First-principles data

monoclinic C4 Sr3 Te1 (C2/m) by r²SCAN, without spin-orbit coupling, over all directions → conduction-band effective mass 0.49 mₑ